DFT results

yttrium fluoroselenide (YSeF) [P6₃/mmc], (112̄0) facet, 7.9 Å thick film by r2SCAN meta-GGA -> theoretical bandgap 2.58 eV
Mg₄NbSbAs₆ [Cm] by HSE06 hybrid DFT -> theoretical bandgap 0.58 eV